Computed values

orthorhombic LaOS (Cmce, No. 64), at 600 kelvin
functional: DFT-r2SCAN
frequency ω at which the normalized cumulative κ_L reaches 50%: 61 cm-1
frequency ω at which the normalized cumulative κ_L reaches 90%: 303 cm-1

Y₂ZnS₄ thiospinel, at 600 kelvin
functional: DFT-r2SCAN
frequency ω at which the normalized cumulative κ_L reaches 50%: 33 cm-1
frequency ω at which the normalized cumulative κ_L reaches 90%: 90 cm-1

monoclinic SrHg₂O₂Cl₂ (P2₁/c, No. 14), at 300 kelvin
functional: DFT-r2SCAN
frequency ω at which the normalized cumulative κ_L reaches 50%: 26 cm-1
frequency ω at which the normalized cumulative κ_L reaches 90%: 88 cm-1

monoclinic AgO, at 600 kelvin
functional: DFT-r2SCAN
frequency ω at which the normalized cumulative κ_L reaches 50%: 78 cm-1
frequency ω at which the normalized cumulative κ_L reaches 90%: 240 cm-1

triclinic Ni₃(AsO₄)₂ (P1̄, No. 2), at 300 kelvin
functional: r2SCAN+U
frequency ω at which the normalized cumulative κ_L reaches 50%: 76 cm-1
frequency ω at which the normalized cumulative κ_L reaches 90%: 212 cm-1

orthorhombic Sr(VO)₂(PO₄)₂ (Fdd2, No. 43), at 300 kelvin
functional: r2SCAN+U
frequency ω at which the normalized cumulative κ_L reaches 50%: 67 cm-1
frequency ω at which the normalized cumulative κ_L reaches 90%: 217 cm-1

hexagonal BaBr₂, at 300 kelvin
functional: r2SCAN+rVV10
frequency ω at which the normalized cumulative κ_L reaches 50%: 34 cm-1
frequency ω at which the normalized cumulative κ_L reaches 90%: 110 cm-1

monoclinic nickel boride (Ni₄B₃) (C2/c, No. 15), at 600 kelvin
functional: DFT-r2SCAN
frequency ω at which the normalized cumulative κ_L reaches 50%: 83 cm-1
frequency ω at which the normalized cumulative κ_L reaches 90%: 202 cm-1